Calculated properties

* trigonal TaSn4Se10 (P-3m1), point defect V_Sn (q = 0) (site 2 of 2), 45-atom host supercell: vdW-DF3-opt2 (remark: doubtful: the cells may differ in a second way, such as a distortion that only some of them made, so their differences needn't come from the stated change) density of states within about 0.4 eV of the Fermi level 0.215 states/eV per atom
* hexagonal Mg2Sc3Pd3 (P63/mcm), point defect Ti_Sc, on 1 of 12 sublattice sites: DFT-PBEsol density of states within about 0.4 eV of the Fermi level 0.761 states/eV per atom
* hexagonal YSc2Al6(10-10) slab (P6/mmm), d_slab = 6.7 Å: DFT-PBEsol work function 4.4 eV
* monoclinic Ti2Pd3 (C2/m), point defect In_Ti, on 1 of 12 sublattice sites: hybrid DFT (HSE06) density of states within about 0.4 eV of the Fermi level 0.480 states/eV per atom